Simulation summary

According to LDA, the lead germanide Pb3Ge5 (Pmm2) (remark: doubtful: it includes the strain energy of another functional's geometry) has a formation energy per atom of 0.23 eV per atom.